r2SCAN + harmonic transition-state theory gives a regular Si-N bond near the interface of nitrided SiO2 on the polar faces of 4H-SiC (0.3 Å into the amorphous SiO2 from interface 1, the Si face, (0001), of 4H-SiC against nitrided SiO2, total charge 0, reaction: Si-N + H2 → Si-H + H-N) (remark: one path at one site in one model; more than one step, with one saddle converged; only H's modes are counted, with one too many at the saddle; no tunnelling; not checked against measurements) a kinetic isotope effect on the forward rate, hydrogen over deuterium (at 125 °C) of 0.6, a kinetic isotope effect on the forward rate, hydrogen over deuterium (at 400 °C) of 0.9, a kinetic isotope effect on the reverse rate, hydrogen over deuterium (at 125 °C) of 1.4 and a kinetic isotope effect on the reverse rate, hydrogen over deuterium (at 400 °C) of 1.2.

r2SCAN + harmonic transition-state theory gives an O vacancy near the interface of HfO2/SiO2 on Si(001) (2.6 Å into the amorphous SiO2 from interface 1, the upper (001) face of Si against SiO2, total charge 0, reaction: among the atoms of Si-Si + HF, a step that breaks F-H and forms Hf-O, O-Hf, Si-H and Si-F) (remark: one path at one site in one model; a more direct path may be much lower; the reactants have a lower arrangement; only H's modes are counted; no tunnelling; not checked against measurements) a kinetic isotope effect on the forward rate, hydrogen over deuterium (at 125 °C) of 3.7 and a kinetic isotope effect on the forward rate, hydrogen over deuterium (at 400 °C) of 2.2.